Calculated properties

Bi<sub>7</sub>FeSb<sub>24</sub>Se<sub>48</sub> (No. 8), element: Fe / a learned potential, harmonic, on a structure that the potential relaxed and DFT didn't / lowest Γ-point optical phonon frequency from a machine-learned potential (negative if imaginary) 17 cm-1 / MLIP highest zone-center phonon frequency without the non-analytical correction 250 cm-1 / minimum phonon frequency over cell-doubling q-points with a machine-learned interatomic potential (negative values denote imaginary frequencies) 9 cm-1 / imaginary soft-mode frequency from an ML potential (most negative value, 0 if none) 0 cm-1 / phonon ω<sub>max</sub> (MLIP) 250 cm-1 / average phonon frequency from a machine-learning interatomic potential 112 cm-1